{"compound": "alpha-Al2O3", "system": "(Ge_Al + O_i) complex, charge 0, spin 1/2, about C1 symmetry, nucleus: Al with 7 O at 1.87 to 2.12 Å, 2.01 Å from the atom with the most spin", "method": "hybrid DFT (HSE06)", "remark": "this charge is never the stable one; the isotropic part lacks core polarization", "a_iso(²⁷Al) [MHz]": -28.5, "axial part b of the aluminum-27 hyperfine interaction (A∥ = A_iso + 2b) [MHz]": -0.74}
{"compound": "AlN", "system": "Co_Al center, charge +1, spin 5/2, about C3v symmetry, nucleus: Al with 4 N at 1.88 to 1.92 Å, 3.13 Å from the atom with the most spin, mean of 6 alike", "method": "PBEsol on HSE06 geometries", "remark": "the isotropic part lacks core polarization", "a_iso(²⁷Al) [MHz]": 2.24, "axial part b of the aluminum-27 hyperfine interaction (A∥ = A_iso + 2b) [MHz]": 0.91}